DFT results

Ag4Sn in I4/m was studied in HSE06, where its calculated bandgap equals 0.0 eV. HfNbTi2N2 in Pm (in the unit cell of HfZrTi2N2) was studied in HSE06, where its calculated bandgap equals 0.0 eV. Within PBEsol, D022 VPd3 in I4/mmm (-2% biaxial strain in the (001) plane) is found to have a calculated bandgap of 0.0 eV. Within HSE06, hexagonal Pd2Ge in P-62m (+3% biaxial strain in the (0001) plane) is found to have a calculated bandgap of 0.0 eV. Within HSE06, ordered ZrIn0.5Al0.5 in I-4m2 is found to have a calculated bandgap of 0.0 eV. Within HSE06+D3(BJ), ordered ReS0.75Se1.25 in P3m1 is found to have a calculated bandgap of 0.0 eV. Within PBE0, PbInFeF6 in P3m1 is found to have a calculated bandgap of 2.9 eV. LaCoSi in I4_1md was studied in HSE06, where its calculated bandgap equals 0.0 eV. Within HSE06, MgZn5S2Te4 in P3m1 (at 6 GPa) is found to have a calculated bandgap of 1.3 eV. TaPdAl in I4mm was studied in HSE03, where its calculated bandgap equals 0.0 eV. Within mBEEF, Ag2SbTe in P-6m2 is found to have a calculated bandgap of 0.0 eV. ordered LiMg0.5Hg0.5F3 in R3 (+3% uniaxial deformation along [0001], cell otherwise fixed) was studied in M06-2X, where its calculated bandgap equals 8.6 eV.